Calculated properties

| Compound | System | Method | Remark | Barrier height from the adsorbed reactant to the transition state [eV] |
|---|---|---|---|---|
| CH2C(a) → CHC(a) + H(a) on the Mo(110) facet | - | rev-vdW-DF2 | this method missed its lab check; the saddle is mainly another motion than the bond's breaking | 0.10 |
| the reaction CH3CHCH* → CH3CCH* + H* on Ru(10-11) | - | optB88-vdW//rev-vdW-DF2 | the same calculation in rev-vdW-DF2 missed its lab check | 0.23 |
| formation of 2 CCC* from open-chain C6* on the Rh(211) slab | chain-C6: a chain of bare carbon atoms | r²SCAN+rVV10//rev-vdW-DF2 | the same calculation in rev-vdW-DF2 missed its lab check; the slab's lower magnetic state isn't used | 1.37 |